Simulation summary

crystal; symmetry; method; calculated lowest direct energy gap at the G0W0 level including spin–orbit interaction [eV]; calculated energy difference between the lowest direct and fundamental quasiparticle gaps (G₀W₀ including spin–orbit coupling) [eV]
TaBO4; I41/a; G0W0@r2SCAN (with r2SCAN's spin-orbit coupling added); 5.11; 0.18